First-principles data

r2SCAN+rVV10+SOC predicts that an isolated sheet of triclinic ReTe2 (P-1) (1-layer-thick film) has an electron affinity of 3.74 eV.

DFT-LDA predicts that nickel replacing zinc in trigonal CaInZn (P31m) (on 1 of 9 sublattice sites) has a density of states within about 0.4 eV of the Fermi level of 0.608 states/eV per atom.

rVV10 predicts that PtPdTe3S (P3m1) has a volume of 24.1 Å³ per atom.

DFT-LDA predicts that a neutral indium-on-phosphorus antisite defect (site 1 of 3) in trigonal Al2As3In4P3 (P3m1) (48-site supercell) has a largest spin moment on one atom of 0.000 μB.

GGA-PBEsol predicts that Mn substituting for Ti in TiTa2Nb5C4 (P3m1) (1 in 4) has a substitution energy of 1.21 eV.

r2SCAN+rVV10 gives orthorhombic BaIrP (Cmce) a density of states within about 0.4 eV of the Fermi level of 0.431 states/eV per atom.

r²SCAN gives Ga substituting for Al in Cu2ZnAlSe4 (I-42m) (1 in 4) a substitution energy of 0.69 eV.

DFT-LDA predicts that a (110) slab of monoclinic Ag3Au2Pd2 (C2/m) (t_film = 3.7 Å) (remark: doubtful) has a density of states within about 0.2 eV of the Fermi level of 0.529 states/eV per atom.

r²SCAN predicts that cadmium replacing aluminum in tetragonal Al4GaRhSc (P4/mmm) (on 1 of 16 sublattice sites) has a lattice constant a of 4.202 Å, a lattice constant c of 6.728 Å, a mean distance from the doped site to its 11 nearest neighbours of 2.871 Å and a change in volume per atom of 1.319 %.

GGA-PBEsol predicts that BeZnSn2As4 (I-42m) has a shear modulus (Hill average) of 36.60 GPa, a Young's modulus (Hill average) of 92.40 GPa, an elastic constant C11 of 100.7 GPa, an elastic constant C12 of 47.24 GPa, an elastic constant C13 of 48.27 GPa and an elastic constant C33 of 93.83 GPa.

DFT-LDA gives a neutral As-on-Al antisite (site 2 of 2) in In2Al3P2As3 (C2) (30-atom cell) a theoretical widest gap near the Fermi level of 0.592 eV and a theoretical gap between filled and empty levels of 0.592 eV.

HSEsol predicts that a sheet of Tl5InS4 (C2/m) (2 layers) has a theoretical band gap of 1.09 eV.

DFT-LDA gives a sheet of Sb4S3Se3 (Pmc21) (1 layer) (remark: doubtful) an electron affinity of 4.70 eV.

r2SCAN+D3(BJ) gives sodium replacing magnesium in monoclinic AtBrMg (C2/m) (on 1 of 12 sublattice sites) (remark: doubtful: the moment doesn't fit the electron count, so bands are partly filled on this k-mesh) a net spin moment of the cell of 0.666 μB and a largest spin moment on one atom of 0.076 μB.

GGA-PBEsol predicts that the (11-20) surface of CsPtF6 (R-3m) (12.0 Å film) has a density of states within about 0.2 eV of the Fermi level of 1.764 states/eV per atom.

GGA-PBEsol gives Ag2IrF6 (P-31m) a density of states within about 0.4 eV of the Fermi level of 0.616 states/eV per atom, a spin polarisation near the Fermi level of -46.61 % and a largest spin moment on one atom of 0.522 μB.

DFT-LDA gives Li3AlGa2O6 (C2/m) a theoretical widest gap near the Fermi level of 4.503 eV and a theoretical gap between filled and empty levels of 4.503 eV.

rVV10 predicts that a (10-10) slab of NiAs-type AlP (P6_3/mmc) (t_film = 18.6 Å) has a density of states within about 0.2 eV of the Fermi level of 0.211 states/eV per atom.

HSE gives tetragonal As5Sc4Ti (I4/m) a theoretical band gap of 0.00 eV.

PBEsol+U gives orthorhombic AuCoK2O4 (Amm2) a net moment of 0.50 μB per atom.

r²SCAN predicts that a neutral silver-site vacancy in tetragonal AgPt5 (P4/mmm) (platinum-rich, 24 atoms/cell) (remark: doubtful) has a defect formation energy of 1.35 eV.

HSE predicts that a neutral zirconium-on-indium antisite defect in tetragonal In2Ni3PdZr2 (P-4m2) (32 atoms per supercell, pure elements as reference) (remark: doubtful: it includes the strain energy of another functional's geometry) has a defect formation energy of 0.53 eV.

r²SCAN gives a neutral gold-on-calcium antisite defect in orthorhombic AlAuCa (Pnma) (24-site supercell) a mean outward shift of the defect site's first shell of neighbours of -0.036 Å and a largest shift of a host atom of 0.176 Å.

r²SCAN predicts that monoclinic Cd3S2Se2Te2Zn3 (Pm) has a hole mass (harmonic mean over directions) of 0.305 m_e and an energy of mixing from Cd3Zn3S2Se4 and Cd3Zn3S2Te4 in the Pm structure of -0.361 meV/atom.

GGA-PBEsol predicts that manganese replacing silver (site 1 of 3) in orthorhombic Ag2Se3Sn (Fdd2) (on 1 of 8 sublattice sites) has a substitution energy of 0.18 eV.

r2SCAN+SOC predicts that cubic PdPtZr6 (Pm-3) has a density of states within about 0.4 eV of the Fermi level of 1.054 states/eV per atom.

OFR2 predicts that Au substituting for Sn in 2H-SnS2 (P-3m1) (1 in 9) (remark: doubtful) has a net spin moment of the cell of 0.333 μB and a largest spin moment on one atom of 0.074 μB.

PET-OMAD-S (machine-learned potential) gives Y4PdAg2Ga (R-3m) a lowest optical phonon at the zone centre (negative if imaginary) of 59.46 cm⁻¹.

r2SCAN+rVV10 gives a (110) slab of cubic InNbTi2 (Fm-3m) (t_film = 11.6 Å) a density of states within about 0.2 eV of the Fermi level of 1.054 states/eV per atom.

GGA-PBEsol gives a (10-10) film of Mg5Cu (about 9 Å thick ({11-20} on the underlying hexagonal axes), with Zn for the outermost Mg) (remark: doubtful) a density of states within about 0.2 eV of the Fermi level of 0.443 states/eV per atom.

HISS predicts that a (11-20) slab of rhombohedral InSe2Y (R3m) (t_film = 6.1 Å) has a theoretical band gap of 2.18 eV.

TM predicts that a neutral palladium-site vacancy in tetragonal Al2CuPd (P4/mmm) (32 atoms per supercell, pure elements as reference) (remark: doubtful: it includes the strain energy of another functional's geometry) has a defect formation energy of 2.03 eV.